DFT results

compound & symmetry & system & method & Mn-N distance (in the most stable configuration found) [Å] \\
\hline
Ir & Fm-3m & substitutional-interstitial Mn-N pair (Mn on the Ir site), 108-atom host supercell & r²SCAN & 1.80 \\